Crystal, Symmetry, Case, Method, Remark, Result
cubic Cu, #225, "freestanding 1.14 nm thick membrane with (110) surface orientation, made, thickness: 9 atomic layers, top-side adsorbate: ordered Cl at 5.5 atoms/nm², temperature: 300 K, transport direction: [001]", RPBE on rescaled r2SCAN geometries, not checked against measurements, ballistic conductance per width 11.6 G₀/nm; ballistic conductance per cross-sectional area 0.767 ×10¹⁵ S/m²; ratio to the bulk's ballistic conductance per area 0.729; ratio to the bulk's conductivity (at the same constant relaxation time) 0.547; ratio to the clean film's ballistic conductance (along the same crystal direction) 0.858
cubic Au-Al compound AuAl2, #225, "freestanding 0.64 nm thick membrane with (110) surface orientation, made, 3-layer slab at 300 K, current in the [1-10] direction", RPBE on rescaled r2SCAN geometries, not checked against measurements, ballistic conductance per width 5.99 G₀/nm; ballistic conductance per cross-sectional area 0.718 ×10¹⁵ S/m²; ratio to the bulk's ballistic conductance per area 1.03; ratio to the bulk's conductivity (at the same constant relaxation time) 0.814
cubic HfN (hafnium nitride), #225, "freestanding 2.93 nm thick membrane with (100) surface orientation, made, 13-layer slab at 300 K, current in the [011] direction", r2SCAN, not checked against measurements, ballistic conductance per width (Fermi level shifted by -0.2 eV) 35.5 G₀/nm; ballistic conductance per width (Fermi level shifted by -0.1 eV) 37.4 G₀/nm; ballistic conductance per width (Fermi level shifted by +0.1 eV) 38.5 G₀/nm; ballistic conductance per width (Fermi level shifted by +0.2 eV) 39.6 G₀/nm
orthorhombic IrSi (iridium silicide), #62, "freestanding 1.88 nm thick membrane with (001) surface orientation, made, 24 atomic planes, Si termination top and bottom, bulk-truncated d12(Si–Ir) = 0.89 Å, 300 K, I ∥ [100]", RPBE on rescaled r2SCAN geometries, not checked against measurements, ballistic conductance per width (Fermi level shifted by -0.2 eV) 4.21 G₀/nm; ballistic conductance per width (Fermi level shifted by -0.1 eV) 4.57 G₀/nm; ballistic conductance per width (Fermi level shifted by +0.1 eV) 3.30 G₀/nm; ballistic conductance per width (Fermi level shifted by +0.2 eV) 3.37 G₀/nm